Within LDA (VWN), PtTi in C2/m (remark: doubtful: it includes the strain energy of another functional's geometry) is found to have a relative total energy (P213 phase taken as zero) of -71.36 meV per atom.
B2 FeSi was studied in MACE-MPA-0 (machine-learned potential), where its relative total energy (P213 phase taken as zero) equals -11.32 meV per atom.